First-principles data

Compound, Space group, Case, Functional, Result
MoW₃S₈, Imm2, uniaxial [100] strain of -4.5%, LDA, energy relative to the unstrained structure 30.19 meV atom⁻¹; uniaxial stress (tension positive) -13.31 GPa
Ti₅PbBa₄O₁₅, P4/mmm, uniaxial [110] strain of -0.5%, r²SCAN, energy relative to the unstrained structure 0.345 meV atom⁻¹; uniaxial stress (tension positive) -1.484 GPa
PtIrGeSi, Pm, under biaxial strain of +0.5% in the (010) plane, PET-OMat-S (machine-learned potential), "energy relative to the unstrained structure 0.535 meV atom⁻¹; average in-plane normal stress (+ tensile, − compressive) 1.056 GPa"
Al₃In₂CuO₈, Cm, under biaxial strain of -1.6% in the (001) plane, SevenNet-l3i5 (machine-learned potential), "energy relative to the unstrained structure 4.171 meV atom⁻¹; average in-plane normal stress (+ tensile, − compressive) -3.657 GPa"
Al₂GaInO₆, R3, under biaxial strain of -1.2% in the (101̄0) plane, LDA, "energy relative to the unstrained structure 3.426 meV atom⁻¹; average in-plane normal stress (+ tensile, − compressive) -4.842 GPa"
SnGeO₄, Cmmm, sheared by +2.25% between the [100] and [001] axes, rigid-ion Morse (force field), energy relative to the unstrained structure 3.566 meV atom⁻¹; σ_shear 4.775 GPa
Al₂Ga₂NP₃, Pm, sheared by +3% between the [010] and [001] axes, PET-OMAD-S (machine-learned potential), energy relative to the unstrained structure 2.560 meV atom⁻¹; σ_shear 1.512 GPa
FeNi₃, Pmmn, under biaxial strain of +1% in the (001) plane, EAM (force field), "energy relative to the unstrained structure 2.551 meV atom⁻¹; average in-plane normal stress (+ tensile, − compressive) 3.683 GPa"